First-principles data

Compound & Space group & System & Theory & Remark & Result \\
\hline
orthorhombic MgZnO2 & Pmc2_1, orthorhombic & Ru-for-Mg substitution, an ordered alloy & r²SCAN & - & shortest Ru–O bond length, q = 0 2.05 angstrom; Ru displacement from the ideal lattice site, charge state 0 0.33 angstrom \\
alpha-GaN & - & Ca-for-Ga substitution neighboring a Mn-for-Ga substitution, charge +1, spin 1, about Cs symmetry, nucleus: Ga with 4 N at 1.92 to 2.03 Å, 3.2 Å from the atom with the most spin, mean of 2 alike & r²SCAN on HSE06 geometries & the isotropic part lacks core polarization; in a test radical the isotropic part was over 25% off the all-electron value & A_iso(⁶⁹Ga) 29.3 MHz; dipolar hyperfine coupling T(⁶⁹Ga) (A∥ = A_iso + 2T) 2.24 MHz \\
alpha-quartz SiO2 & P3_221, trigonal & C-for-O substitution neighboring K at an interstitial site, net spin 2 μB at charge +1 and 1 μB at charge 0, in a metastable form at charge 0 & HSE & such energies were too low in their lab check & Eem^vert (e⁻ capture, initial q = +1) 2.49 eV; vertical defect-to-conduction-band transition energy, initial charge 0 4.97 eV; vertical optical emission energy, defect to valence band, charge 0 before capture 2.86 eV; Franck-Condon photoionization energy for hole release from charge +1 5.33 eV \\
bare MgO(100) & - & ordered monolayer of the thiol C4H10S (R-SH → RS* + H*, R = butyl, H* on a surface anion), 4.55 molecules per nm², 2 per cell & rev-vdW-DF2 & protons moved, so the layer isn't quite the equation's product & n(gauche) for the tail bonds 0 per cell; ⟨N_bonds⟩ (molecule–surface) 1 per molecule; mean d(S_mol–Mg_surf) 2.71 angstrom \\
adsorbed CH3CH(CH3)NC(CH3)N → adsorbed CH3CH(CH3)NCCH3 + adsorbed N on θ-CuAl2(101) with Al/Cu termination & - & - & harmonic transition-state theory on RPBE//rev-vdW-DF2 & the surface itself rearranges; a lower minimum than the products' lies just after the saddle & 300 °C reverse rate constant per site at unit coverages, log10(k/s⁻¹) 2.1 \\
amorphous Ga-Zn oxide (Ga:Zn = 5:1) & - & O atom (bonded to 1 Ga and 2 Zn; 2.89 Å from the defect) at an O vacancy holding two H (charge 0; as two H on metals; the missing O was bonded to 3 Ga; nearest metals Ga at 1.7 Å, Ga at 1.9 Å, Ga at 2.0 Å, Ga at 3.2 Å and Zn at 3.2 Å) & r²SCAN & not checked against measurements; a learned potential made the glass; includes a lasting rearrangement of the glass; with the core hole its sign may differ & initial-state O 1s core-level binding energy shift relative to the O average in the defect-free film -0.57 eV; initial-state contribution to the O 1s binding energy shift, referenced to the same atom with no defect present -0.14 eV \\
bare Rh(111) slab & - & intact adsorbed GaCl3, coverage 1.01 per nm² & r²SCAN on r²SCAN+rVV10 geometries & at best metastable, as a reacted form is lower & post-adsorption work function φ 5.84 eV \\
WSe2 (2H polytype, P63/mmc) containing 6.7×10²⁰ Tc atoms per cm³ on 4.17% of its W lattice sites & - & bulk layered crystal, periodic array of neutral dopants, at the undoped r2SCAN+rVV10 lattice, site symmetry mm2, no spin-orbit coupling & TASK on r²SCAN+rVV10 geometries & not checked against measurements; another form is close in energy, and other methods may prefer it & EC at 0.25 of K→H minus E_CBM (undoped host) 0.097 eV; Ev − Ev,K (undoped host) 0.222 eV; change on doping in the depth of the valence valley at K below the valence band edge -0.012 eV \\
the gas-phase abstraction Rh(EtCp)(chd) + Br → Rh(cyclo[C(CHCH3)CHCHCHCH])(chd) + HBr & - & chd: 1,3-cyclohexadiene & ωB97X-D3(BJ) & - & S(TS) − S(separated reactants) at 298 K and 1 bar on the doublet spin surface -119.9 J/(mol K); ZPE correction to the doublet barrier height measured from the isolated reactants -19.4 kJ mol⁻¹ \\
tetragonal GeO2 & - & diffusion of interstitial Ti, path: the lowest for long-range travel along one line, charge +2 & HSE & not checked against measurements & ΔP_min, lowest principal value of the transition-state elastic dipole tensor less the orientational average of the ground-state one (P > 0 for expansion) -23.1 eV; intermediate principal component of the activation elastic dipole, saddle point minus orientation-averaged ground state (positive if it expands the crystal) -15.1 eV; largest eigenvalue of ΔPij = Pij(saddle) − ⟨Pij(ground state)⟩ averaged over orientations (positive for lattice expansion) 4.9 eV \\
wurtzite AlN & P63mc & Ge on Al's site next to Ti on Al's site, charge +1, spin 1/2, about Cs symmetry, nucleus: Ti with 4 N at 1.95 to 2.11 Å, part of the defect and with the most spin & PBEsol on HSE06 geometries & not checked against measurements & ⁴⁷Ti quadrupolar coupling constant -30.1 MHz \\
melt-quenched amorphous InGaZnO4 (quench rate 3 K/ps) & - & O atom (neighbours Ga at 1.80 Å (which has 4 O), Zn at 1.96 Å (4 O), Zn at 1.99 Å (5 O); 3.98 Å from the defect) at an O vacancy holding one H (charge -1; as H on metal; the missing O was bonded to 2 In and 2 Zn; nearest metals In at 1.7 Å, Zn at 1.9 Å, In at 2.1 Å, Zn at 2.4 Å and Ga at 3.4 Å) & r²SCAN & such values missed their lab check; a learned potential made the glass; it may ionize in a larger cell; metals trap two of the electrons, and in HSE06 such forms are almost never as stable as charge +1 & ¹⁷O NMR quadrupolar coupling parameter C_Q -4.61 MHz; EFG tensor asymmetry 0.86 \\
a single W adatom at a B step (with a triangular microfacet) of Mg(0001) & - & - & r²SCAN+rVV10 & the adatom is metastable, as it's lower once it enters or rearranges the surface; functionals disagree on its spin & E(step foot) − E(terrace) -1.115 eV \\
amorphous oxide with a metal composition of In:Ga:Zn = 3:2:1 & - & Ga atom (bonded to 4 O at 1.83 to 1.88 Å), defect-free, quenched sample 5 & r²SCAN & such values missed their lab check; a learned potential made the glass & ⁷¹Ga QCC (C_Q) 12.6 MHz; EFG tensor asymmetry 0.50 \\
monoclinic HfO2 & P21/c & Zr on Hf's site next to interstitial O, charge +1, spin 1/2, about C1 symmetry, nucleus: O with 1 O at 1.37 Å, 1 Zr at 2.18 Å and 2 Hf at 2.58 to 2.78 Å, part of the defect and with the most spin & HSE & this charge is never the stable one & isotropic ¹⁷O hyperfine constant A_iso -43.8 MHz; ¹⁷O anisotropic hfi parameter (A∥ − a)/2 -103 MHz; Voronoi atomic spin population ρ 0.554 electrons; s-orbital spin population in the atom's PAW sphere 0.009 electrons; spin-up minus spin-down p occupation in the atom's PAW sphere 0.506 electrons \\
Cl–H bond scission in adsorbed HCl on Ru(0001) with a Cl precoverage of 6.9 × 10^14 cm⁻² & - & 1.02 nm² cell & r²SCAN+rVV10//rev-vdW-DF2 & the same calculation in rev-vdW-DF2 missed its lab check on clean surfaces' barriers; any barrier to entering the layer is left out; the saddle is mainly another motion than the bond's breaking & apparent activation barrier, referenced to the gas-phase reactant -0.04 eV \\
indium gallium oxide (amorphous, 3 In per 1 Ga) & - & O atom (bonded to 1 In and 2 Ga; 3.88 Å from the defect) at an O vacancy holding one H (charge +1; as H on metal; the missing O was bonded to 3 In and 1 Ga; nearest metals Ga at 1.8 Å, In at 2.2 Å, In at 2.3 Å, In at 2.8 Å and Ga at 3.4 Å) & LAK on r²SCAN geometries & such values missed their lab check; a learned potential made the glass & ¹⁷O NMR quadrupolar coupling parameter C_Q 4.26 MHz \\
TaI2 adsorbed on Al-terminated Al3Ta(110) precovered with 17.2 Al per nm² & - & 1.4 nm² cell & RPBE//rev-vdW-DF2 & the same calculation in rev-vdW-DF2 missed its lab check on clean surfaces; the surface itself rearranges; an adsorbed state may be short-lived & formation energy E_f with respect to solid tantalum and gaseous HI and H2 -1.43 eV; coverage-induced change in adsorption energy from the clean surface (positive if weaker) 0.52 eV \\
(Sc, N)-codoped rock-salt MgO (1 Sc replacing Mg, 1 N replacing O, 16 formula units) & - & lowest arrangement found, stress-free, space group I4mm, pseudocubic axes a ≤ b ≤ c, single domain at 0 K and fixed strain & GGA-PBEsol & the same calculation in r2SCAN+rVV10 missed its lab check; r2SCAN+rVV10 misses the rise in permittivity seen in real (Be,Mg)O films & average static dielectric constant 11.4; zero-frequency relative permittivity along a 11.3; static dielectric constant along b 11.3; static permittivity parallel to the c axis 11.7 \\
am-In2O3 & - & O atom (bonded to 3 In; 2.75 Å from the defect) at an O vacancy holding two H (charge +2; as one H on metal and a hydroxyl; the missing O was bonded to 4 In; nearest metals In at 2.1 Å, In at 2.1 Å, In at 2.4 Å, In at 2.6 Å and In at 3.5 Å) & r²SCAN & not checked against measurements; a learned potential made the glass; without the cell's charged background, about 0.2 eV higher per unit of positive charge; with the core hole its sign may differ & initial-state O 1s core-level binding energy shift relative to the O average in the defect-free film -0.23 eV; initial-state contribution to the O 1s binding energy shift, referenced to the same atom with no defect present 0.20 eV \\
amorphous In-Ga-Zn oxide (In:Ga:Zn = 1:2:1) & - & O atom (bonded to 3 Ga; 2.66 Å from the defect) at an O vacancy (charge 0; the missing O was bonded to 1 In, 1 Ga and 1 Zn; nearest metals Ga at 1.6 Å, Zn at 1.8 Å, In at 2.5 Å, Zn at 3.2 Å and Ga at 3.3 Å) & LAK on r²SCAN geometries & such values missed their lab check; a learned potential made the glass & ¹⁷O NMR quadrupolar coupling parameter C_Q 4.67 MHz \\
alpha-Al2O3 & - & Cl-for-O substitution neighboring a Si-for-Al substitution, charge +1, spin 1/2, about C1 symmetry, nucleus: O with 1 Si at 1.68 Å and 3 Al at 1.88 to 2.12 Å, 1.68 Å from the atom with the most spin & r²SCAN on HSE06 geometries & this charge is never the stable one & eQV_zz/h at the ¹⁷O nucleus -2.77 MHz; Voronoi atomic spin population ρ 0.053 electrons \\
tetragonal MoSi2 & I4/mmm, tetragonal & cleavage along a (001) plane doped with P at Si sites, C11b structure, 2.44 P per nm² or 1 per 4 primitive cells of the plane, neutral cell, cut between atomic planes 1.33 Å apart, with Si outermost on both sides & r²SCAN & - & tensile stress across the cleavage plane when rigidly opened by 2.2 Å 4.22 GPa \\
Rh(Me-amd)(CO)·HI reactant complex preceding gas-phase oxidative addition to give RhH(Me-amd)I(CO) & - & singlet; Me-amd: N,N'-dimethylacetamidinate & PW6B95-D3(BJ)//ωB97X-D3(BJ) & not checked against measurements & ΔH_298 with respect to the isolated reactants -84.7 kJ mol⁻¹ \\